Ru(0001)-(2×2) with 0.25 ML of O in hcp sites, surface Ru atom (bonded to H, O and 9 Ru; 1.1 Å below the adsorbate-free surface's top heavy atom; one of 2 alike) beside adsorbed atomic H, coverage 0.99 per nm² by PBEsol ΔSCF on r²SCAN+rVV10 geometries -> core-level Ru 3d5/2 binding energy (from the Fermi level, calibrated to one measured line) 280.05 eV, core-level Ru 3d5/2 binding-energy shift (relative to the substrate's own line) 0.06 eV